Calculated properties

orthorhombic Ag1 Au1 Mg1 O4 in Imma by r2SCAN meta-GGA => shear modulus 26.3 GPa, Young's modulus 70.8 GPa
CaCd2P2 in P-3m1 by r2SCAN meta-GGA => shear modulus 38 GPa, Young's modulus 95 GPa
NaLiBeI4 in I-4 by r2SCAN+rVV10 => shear modulus 2.2 GPa, Young's modulus 6.3 GPa
tetragonal Be1 Co4 Ga1 Si2 in P4/mmm by r2SCAN meta-GGA => shear modulus 120.5 GPa
orthorhombic Pb2 Tl1 Yb2 in Cmmm by r2SCAN meta-GGA => shear modulus 20 GPa, Young's modulus 52 GPa
hexagonal Cs2 S2 in P6_3/mmc by r2SCAN+rVV10 => shear modulus 9.2 GPa, Young's modulus 23.1 GPa
trigonal F7 Ni1 Y1 in P312 by r2SCAN+U => shear modulus 15.2 GPa, Young's modulus 41.9 GPa
Li2CaSiO4 in I-42m by r2SCAN meta-GGA => shear modulus 60.2 GPa, Young's modulus 151 GPa
WBeB in P63/mmc by DFT (PBEsol) => shear modulus 226 GPa, Young's modulus 537 GPa
Mg2V3CN4 in R-3m by r2SCAN meta-GGA => shear modulus 178 GPa, Young's modulus 430 GPa